We ran M06-HF on GaSbO₃ [R3m, No. 160] and found that its computed min. direct gap is 11.02 eV. We ran AM05 on VFe₂Ni [P4/mmm, No. 123] (external pressure of 2.5 GPa) (remark: doubtful) and found that its atomic volume is 10.7 Å3/atom. When W₃PN₂ [R32, No. 155] is calculated with PET-OMAD-S (machine-learned potential), the ΔEf is -0.13 eV atom⁻¹. We ran LDA on MoRu2Co [P4/mmm] and found that its atomic volume is 12.7 Å3/atom. We ran PET-MAD-S 1.6 (machine-learned potential) on carborundum (SiC) [Imm2, No. 44] (external pressure of 2 GPa) and found that its lowest ω_opt(Γ) (< 0 if imaginary) is 333.9 1/cm. When Na₂TlNbO₄ [I-42m, No. 121] ((001)-plane biaxial strain: -3%) is calculated with AM05, the lowest ω_opt(Γ) (< 0 if imaginary) is 52.79 1/cm, the average ε∞ is 3.711, the mean long-wavelength refractive index is 1.927 and the linear birefringence (e-ray index minus o-ray index) is -0.145. We ran vdW-DF-cx+SOC on Fe₆SnGe [P4/mmm, No. 123] and found that its electronic density of states near the Fermi level (within about 0.2 eV) is 0.964 states/eV per atom, its highest spin moment of any atom is 2.298 μB and its largest orbital moment magnitude on any atom is 0.081 μB. When NbCoPtSi₂ [I-4m2, No. 119] is calculated with r²SCAN (remark: without LO-TO splitting), the highest-frequency Γ mode without LO–TO splitting is 575 1/cm.